Simulation summary

## Mo1 Si2 V5 (space group #115)
GGA-PBEsol results
remark: doubtful: the average over energy may be far from the value at the Fermi level itself, and can even change the other way
D(E) averaged from about 0.2 eV below to about 0.2 eV above EF: 1.225 states/eV per atom

## Au1 Ca4 Cu3 Ga2 (space group #8), +2% biaxial strain parallel to (001), zero out-of-plane strain
r2SCAN meta-GGA results
D(E) averaged from about 0.2 eV below to about 0.2 eV above EF: 0.465 states/eV per atom
strain energy: 6.781 meV atom⁻¹
average in-plane stress (σxx + σyy)/2 (tensile > 0): 2.453 GPa